* RhPd in R-3m, (10-11) surface, 7.0 Å film: DFT (PBEsol) density of states within about 0.2 eV of the Fermi level 1.798 states/eV per atom
* Ni2GeSi in P21/m, #11, (010)-oriented surface, film thickness 5.1 Å: DFT (PBE) density of states within about 0.2 eV of the Fermi level 0.544 states/eV per atom
* 1T-TaS2 in P-3m1, sheet, 2 layers: rev-vdW-DF2 density of states within about 0.2 eV of the Fermi level 0.516 states/eV per atom
* Ti in P6/mmm, #191, (0001)-oriented surface, film thickness 6.5 Å: DFT (PBEsol) density of states within about 0.2 eV of the Fermi level 1.298 states/eV per atom
* PdSi in P4/nmm, #129, (001)-oriented surface, film thickness 5.0 Å: DFT (PBEsol) (remark: doubtful) density of states within about 0.2 eV of the Fermi level 0.281 states/eV per atom
* CoPt2Cu in Pmmm, #47, (110)-oriented surface, film thickness 4.3 Å: DFT (PBEsol) density of states within about 0.2 eV of the Fermi level 1.134 states/eV per atom, largest spin moment on one atom 2.076 μB
* face-centered tetragonal In, (101)-oriented surface, film thickness 11.1 Å: DFT (PBE) density of states within about 0.2 eV of the Fermi level 0.450 states/eV per atom
* LaNiBN in P4/nmm, #129, (100)-oriented surface, film thickness 5.6 Å: DFT (PBE) density of states within about 0.2 eV of the Fermi level 0.530 states/eV per atom
* WSnTe4 in Imma, #74, (110)-oriented surface, film thickness 11.1 Å: DFT (r2SCAN) (remark: doubtful: the cells may differ in a second way, such as a distortion that only some of them made, so their differences needn't come from the stated change) density of states within about 0.2 eV of the Fermi level 0.332 states/eV per atom
* RuRh in R-3m, (11-20) surface, 8.0 Å film: PW91 density of states within about 0.2 eV of the Fermi level 1.442 states/eV per atom
* Cu, thin film exposing the (001) face, around 7 angstroms thick, outermost copper swapped out for ruthenium: DFT (PBEsol) density of states within about 0.2 eV of the Fermi level 1.120 states/eV per atom
* Ni2Cu3 in Immm, (001) surface, 12.4 Å film: DFT (PBEsol) (remark: doubtful) density of states within about 0.2 eV of the Fermi level 0.873 states/eV per atom
* orthorhombic NiSi in Pnma, #62, (001)-oriented surface, film thickness 5.6 Å: DFT (PBEsol) density of states within about 0.2 eV of the Fermi level 0.652 states/eV per atom
* L11 NiCu in R-3m, #166, (10-10)-oriented surface, film thickness 5.0 Å: DFT (PBEsol) density of states within about 0.2 eV of the Fermi level 1.119 states/eV per atom, spin polarisation near the Fermi level -60.35 %, largest spin moment on one atom 0.601 μB
* Si-II: revPBE density of states within about 0.2 eV of the Fermi level 0.351 states/eV per atom, mean Fermi velocity 12.58 10⁵ m/s
* Hf3ZrN4 in Imm2, (100) surface, 4.7 Å film: DFT-LDA density of states within about 0.2 eV of the Fermi level 0.623 states/eV per atom